Calculated properties

| Formula | Symmetry | System | Theory | Remark | Hole mass (harmonic mean over directions) [m_e] |
|---|---|---|---|---|---|
| monoclinic ScGaAl2N4 | No. 6 | ε_biax = +1.5% in the (010) plane | PBE | doubtful | 1.390 |
| orthorhombic Sr2BiTaO6 | No. 25 | - | rev-vdW-DF2 | doubtful | 1.161 |
| rhombohedral Li4TaBiNb2O12 | No. 146 | - | PBEsol | - | 2.460 |
| orthorhombic In3GaAlP5 | No. 44 | - | LAK | - | 0.280 |
| WMoS2Se2 | Pm | - | GFN1-xTB (tight binding) | - | 0.844 |
| W3S5Se | - | free-standing 2D crystal, uniaxially strained by +2.25% along a shortest lattice vector, transverse dimensions unchanged | GLLB-SC | - | 1.757 |
| rhombohedral Al2PAs | No. 160 | - | r2SCAN | - | 0.306 |
| CdInAlO4 | R3m | -1% uniaxial strain along [11-20] | PBEsol+D3 | doubtful: the differences between the cells may be largely numerical noise or rounding | 2.686 |